First-principles data

| Compound | Space group | Functional | Remark | Result |
|---|---|---|---|---|
| CsO4Br | F-43m | DFT-r2SCAN | doubtful | reciprocal of the direction-averaged inverse hole effective mass 3.051 m₀ |
| CaAl4As4Se | R3m | DFT-r2SCAN | - | reciprocal of the direction-averaged inverse hole effective mass 0.380 m₀ |
| Cd4SnSiO8 | P2/m | DFT (LDA) | doubtful | reciprocal of the direction-averaged inverse hole effective mass 4.692 m₀ |
| GaAlPSb | P2221 | DFT (LDA) | - | reciprocal of the direction-averaged inverse hole effective mass 0.157 m₀; maximum phonon frequency at Γ (simulation cell) 390.9 cm⁻¹ |
| Mg2CdZn3S6 | P3m1 | DFT-PBEsol | - | reciprocal of the direction-averaged inverse hole effective mass 0.605 m₀; G_VRH 22.81 GPa; Hill-averaged Young's modulus 61.44 GPa; elastic modulus C11 98.51 GPa; elastic modulus C12 51.68 GPa |
| CdMgZnSSe2 | Cc | DFT-r2SCAN | - | reciprocal of the direction-averaged inverse hole effective mass 0.411 m₀; maximum phonon frequency at Γ (simulation cell) 340.0 cm⁻¹; enthalpy of mixing ΔH_mix from the Imm2 end members CdZn2SSe2 and CdMg2SSe2 4.923 meV/atom |
| Ag3TaTe4 | P-43m | DFT-PBEsol | - | reciprocal of the direction-averaged inverse hole effective mass 0.429 m₀; G_VRH 11.13 GPa; Hill-averaged Young's modulus 28.62 GPa; elastic modulus C11 43.20 GPa; elastic modulus C12 11.83 GPa |
| K3SbS2Se2 | Fmm2 | MN15-L | - | reciprocal of the direction-averaged inverse hole effective mass 1.336 m₀ |
| Sr4SeTe3 | Cmmm | DFT-PBEsol | - | reciprocal of the direction-averaged inverse hole effective mass 0.367 m₀; G_VRH 23.36 GPa; Hill-averaged Young's modulus 58.09 GPa; Poisson's ratio (Voigt–Reuss–Hill average) 0.243; vL (polycrystal) 3.751 km/s |
| SrBaAsCl | R3m | TASK | doubtful | reciprocal of the direction-averaged inverse hole effective mass 1.177 m₀ |
| LaYCN2O2 | P3m1 | DFT-PBEsol | doubtful | reciprocal of the direction-averaged inverse hole effective mass 1.863 m₀ |
| RbMg4SbBi2 | P4/mmm | HLE17 | - | reciprocal of the direction-averaged inverse hole effective mass 0.572 m₀ |
| BaPbZnO2Br2 | Cm | DFT-r2SCAN | - | reciprocal of the direction-averaged inverse hole effective mass 1.642 m₀ |
| YSc2InN4 | I4/mmm | TASK | doubtful | reciprocal of the direction-averaged inverse hole effective mass 0.529 m₀ |
| KNaCaSn | F-43m | DFT-PBEsol | - | reciprocal of the direction-averaged inverse hole effective mass 0.286 m₀; G_VRH 16.12 GPa; Hill-averaged Young's modulus 38.95 GPa; elastic modulus C11 39.68 GPa; elastic modulus C12 13.52 GPa |
| Sr2TlInBr2Cl4 | P1 | DFT-PBEsol | doubtful: two programs disagree under PBEsol | reciprocal of the direction-averaged inverse hole effective mass 3.501 m₀ |
| RbTlGe2Cl6 | R3 | DFT-r2SCAN | doubtful: it relaxed to a cell whose proportions differ from the given one's by over 8% | reciprocal of the direction-averaged inverse hole effective mass 1.057 m₀; G_VRH 2.23 GPa; Hill-averaged Young's modulus 6.14 GPa; elastic modulus C11 14.07 GPa; elastic modulus C12 9.42 GPa |
| AlSiO3 | P-31m | DFT-r2SCAN | - | reciprocal of the direction-averaged inverse hole effective mass 0.852 m₀ |
| InGa2Al2Sb5 | Cm | DFT-PBEsol | - | reciprocal of the direction-averaged inverse hole effective mass 0.075 m₀; G_VRH 27.89 GPa; Hill-averaged Young's modulus 70.65 GPa; Poisson's ratio (Voigt–Reuss–Hill average) 0.267; empirically estimated Vickers hardness 4.212 GPa |
| Li3Zr3PdPt2Ga3 | Imm2 | BLYP | doubtful | reciprocal of the direction-averaged inverse hole effective mass 0.847 m₀ |
| Hf3Se3S2Te | P1 | rVV10 | - | reciprocal of the direction-averaged inverse hole effective mass 0.311 m₀; G_VRH 21.41 GPa; Hill-averaged Young's modulus 52.85 GPa; maximum phonon frequency at Γ (simulation cell) 289.8 cm⁻¹; enthalpy of mixing ΔH_mix from the R3 end members Hf3Se5Te and Hf3S5Te 0.216 meV/atom; Poisson's ratio (Voigt–Reuss–Hill average) 0.234 |
| Na3LuF6 | R3 | DFT-PBEsol | doubtful | reciprocal of the direction-averaged inverse hole effective mass 9.109 m₀ |
| Ge4Sn2S4TeSe | Cm | DFT-r2SCAN | doubtful: it relaxed to a cell whose proportions differ from the given one's by over 8% | reciprocal of the direction-averaged inverse hole effective mass 0.429 m₀; G_VRH 16.83 GPa; Hill-averaged Young's modulus 41.92 GPa; maximum phonon frequency at Γ (simulation cell) 265.6 cm⁻¹; enthalpy of mixing ΔH_mix from the P3m1 end members Ge2SnS2Se and Ge2SnS2Te 0.077 meV/atom; Poisson's ratio (Voigt–Reuss–Hill average) 0.246 |
| MgCd3S2Se2 | Fmm2 | DFT-r2SCAN | - | reciprocal of the direction-averaged inverse hole effective mass 0.415 m₀ |